Calculated properties

| formula | space group | system | functional | average volume per atom [Å³/atom] |
|---|---|---|---|---|
| InGa3PSb2As | Pmm2 | -2% [001] uniaxial strain | MS1 | 26.4 |
| Si3C | R3m | at 7.5 GPa | vdW-DF2 | 14.8 |